Relaxed structures from a DFT study of Al on Ga's site next to interstitial F in GaN (P63mc)

They can include metastable forms, forms that only their symmetry keeps from distorting, and reference structures, such as a clean host or a free molecule. Many lattices were held, and may come from another functional. Learned potentials proposed many of the starting structures, and made any amorphous part.

A supercell with the defect (1 Al, 1 F, 77 Ga and 78 N atoms, net moment 1 μB), relaxed in HSE06:
157
Lattice="11.1438 -2.7574 5.1846 -1.592 -8.2721 10.3692 6.3679 -5.5148 -10.3692" pbc="T T T"
N 7.978 -6.444 -8.415
Ga 6.366 -7.333 -7.784
N 9.56 -7.359 -5.822
N 12.745 -7.353 -5.825
N 6.368 -7.333 -5.833
N 4.737 -4.613 -5.728
Ga 6.383 -9.175 -5.224
Ga 7.971 -6.456 -5.155
Ga 4.768 -6.448 -5.153
Ga 11.156 -6.438 -5.185
N 6.403 -9.165 -3.285
N 15.926 -9.162 -3.253
N 9.558 -9.193 -3.232
N 12.733 -9.193 -3.234
N 14.308 -6.46 -3.208
N 4.774 -6.443 -3.207
N 7.963 -6.44 -3.212
N 11.139 -6.437 -3.231
N 3.172 -3.668 -3.2
N 6.368 -3.677 -3.223
Ga 4.789 -10.042 -2.717
Ga 7.962 -10.102 -2.6
Ga 11.146 -10.111 -2.592
Ga 14.333 -10.099 -2.609
Ga 9.555 -7.356 -2.586
Ga 12.723 -7.357 -2.583
Ga 6.371 -7.35 -2.583
Ga 4.774 -4.594 -2.592
Ga 7.96 -4.595 -2.6
Ga 15.878 -7.373 -2.492
N 4.82 -10.047 -0.809
N 14.327 -10.102 -0.654
N 6.287 -12.819 -0.629
N 7.963 -10.106 -0.643
N 11.143 -10.109 -0.637
N 3.184 -7.359 -0.631
N 9.551 -7.355 -0.633
N 12.726 -7.355 -0.627
N 6.37 -7.348 -0.632
N 4.77 -4.591 -0.636
N 7.952 -4.6 -0.649
N 11.154 -4.604 -0.645
N 3.163 -1.817 -0.625
Al 4.674 -11.888 -0.473
Ga 7.928 -11.937 0.002
Ga 11.132 -11.944 0.001
Ga 14.311 -11.938 -0.034
Ga 3.229 -9.213 0.001
Ga 6.363 -9.194 -0.025
Ga 9.552 -9.192 0.003
Ga 12.736 -9.191 0.002
Ga 4.772 -6.432 -0.001
Ga 7.958 -6.434 -0.002
Ga 11.14 -6.438 0.005
Ga 14.305 -6.428 0.035
Ga 3.179 -3.668 -0.003
Ga 6.365 -3.674 -0.007
Ga 9.551 -3.696 -0.038
Ga 1.567 -0.893 0.001
F 3.806 -11.388 0.921
N 14.309 -11.929 1.908
N 6.352 -9.214 1.944
N 3.191 -3.683 1.95
N 6.371 -3.676 1.948
N 9.547 -3.721 1.9
N 9.554 -14.707 1.957
N 7.984 -11.955 1.958
N 11.157 -11.948 1.954
N 3.2 -9.16 1.98
N 9.547 -9.199 1.958
N 12.734 -9.189 1.958
N 1.59 -6.426 1.955
N 4.779 -6.433 1.956
N 7.955 -6.448 1.952
N 11.14 -6.439 1.958
Ga 9.58 -12.87 2.596
Ga 12.749 -12.872 2.585
N 4.868 -12.001 2.627
Ga 7.954 -10.116 2.598
Ga 11.145 -10.112 2.594
Ga 14.32 -10.111 2.603
Ga 6.364 -7.364 2.586
Ga 9.549 -7.359 2.593
Ga 12.729 -7.355 2.604
Ga 3.18 -7.338 2.601
Ga 1.594 -4.59 2.581
Ga 4.783 -4.599 2.589
Ga 7.955 -4.609 2.581
Ga 11.138 -4.601 2.583
Ga 3.198 -1.857 2.592
Ga 6.369 -1.84 2.591
Ga 6.496 -12.938 2.68
Ga 4.775 -10.064 2.696
N 14.296 -15.691 4.371
N 12.766 -12.882 4.542
N 11.15 -10.117 4.548
N 6.371 -7.354 4.545
N 9.555 -7.356 4.547
N 1.6 -4.591 4.532
N 4.782 -4.597 4.543
N 7.959 -4.603 4.537
N 11.144 -4.598 4.539
N 6.419 -12.889 4.633
N 9.572 -12.868 4.551
N 1.596 -10.111 4.555
N 4.775 -10.065 4.644
N 7.961 -10.111 4.555
N 12.733 -7.355 4.555
N 3.179 -7.34 4.557
Ga 9.551 -3.669 5.148
Ga 12.778 -14.73 5.181
Ga 11.175 -11.96 5.182
Ga 4.778 -11.948 5.184
Ga 7.995 -11.942 5.219
Ga 3.168 -9.171 5.217
Ga 6.382 -9.179 5.218
Ga 9.56 -9.194 5.183
Ga 12.741 -9.197 5.188
Ga 1.591 -6.423 5.179
Ga 4.778 -6.433 5.183
Ga 7.962 -6.434 5.177
Ga 11.144 -6.432 5.184
Ga 3.194 -3.68 5.183
Ga 6.372 -3.675 5.179
N 11.16 -11.953 7.137
N 9.558 -9.189 7.139
N 1.588 -6.427 7.138
N 4.771 -6.433 7.138
N 7.963 -6.426 7.132
N 11.144 -6.419 7.139
N 7.976 -11.943 7.163
N 3.169 -9.181 7.165
N 6.377 -9.185 7.163
Ga 0.006 -7.355 7.746
Ga 9.569 -12.874 7.775
Ga 12.754 -12.876 7.776
Ga 1.583 -10.104 7.795
Ga 4.77 -10.109 7.77
Ga 7.968 -10.104 7.785
Ga 11.15 -10.114 7.771
Ga 3.18 -7.345 7.786
Ga 6.366 -7.342 7.77
Ga 9.554 -7.348 7.767
N 4.759 -10.109 9.722
N 7.957 -10.109 9.736
N 11.145 -10.109 9.729
N 3.158 -7.343 9.739
N 6.352 -7.344 9.715
N 9.551 -7.346 9.723
Ga 6.348 -9.183 10.336
Ga 11.146 -11.95 10.363
Ga 3.175 -9.185 10.371
Ga 9.554 -9.188 10.351
N 11.138 -11.946 12.322
N 6.343 -9.181 12.278
N 9.543 -9.184 12.318
Ga 7.908 -10.155 12.833
